DFT results

| Compound | Case | Method | Remark | Overall reaction energy per atom removed [eV] |
|---|---|---|---|---|
| fluorinated (-111) facet of m-HfO2 carrying 18.3 F per square nanometre | reaction Hf* + 4 F* + 2 N2H4(g) → Hf vacancy + HfF4(N2H4)2(g) at a top Hf atom (originally bonded to 6 F; already out on the surface, 6.3 Å from its lattice site), rebuilt surface, 1.31 nm² simulation cell | r²SCAN+rVV10 | not checked against measurements; the surface has many rebuilt forms, and lower ones may exist; the surface is metastable, as it has a lower form | 0.23 |
| amorphous ZrF4 | reaction Zr* + 4 F* + 3 Ga(NMe2)3(g) → Zr vacancy + ZrF(NMe2)3(g) + 3 GaF(NMe2)2(g) at a top Zr atom (originally bonded to 6 F), 1.39 nm² cell | HSE06-D3(BJ)//r²SCAN+rVV10 | r2SCAN+rVV10 missed its lab check on which materials etch; one site of one small amorphous model | 4.04 |